DFT results

r2SCAN run on Fe3Zn [P4/mmm] finished: density = 7.99 g/cm³, cohesive energy = 3.85 eV/atom, states at Fermi level = 0.682 per eV per atom